First-principles data

Formula, System, Method, Remark, Transition level above valence band of monoclinic HfO2 (+2/0) [eV]
O vacancy with added H and F near the interface of monoclinic HfO2(001) on amorphous SiO2, "defect depth 0.2 Å from interface 1, host m-HfO2", r2SCAN, one site in one model; includes a wider rearrangement of the stack; the same calculation in HSE06 missed its lab check, 2.43